compound & system & theory & remark & mean energy of the second-lowest minority-spin Ce f level in the conduction band (above the valence band edge) [eV] & bottom of the second-lowest minority-spin Ce f level in the conduction band (above the valence band edge) [eV] & top of the second-lowest minority-spin Ce f level in the conduction band (above the valence band edge) [eV] & filling of the second-lowest minority-spin Ce f level in the conduction band [%] & share on Ce of the second-lowest minority-spin Ce f level in the conduction band [%] \\
\hline
Zn2SnO4 (P4122) doped with Ce on 3.12% of the Zn sites (7.7×10²⁰ cm⁻³) & periodic array of neutral dopants, site beside 4 O, at the undoped r2SCAN lattice, no spin-orbit coupling & TASK on r2SCAN geometries & not checked against measurements; the relaxation didn't fully converge & 5.96 & 5.92 & 6.07 & 0.0 & 69 \\